First-principles data

Task: estimate the r2SCAN result for Ni3MnFe2O8 in R-3m, rhombohedral.
Answer: net magnetization 0.1 μB/atom

Q: What does PBE give for Cu(AsF6)F in Imma?
A: The net magnetization is 0.0 μB/atom.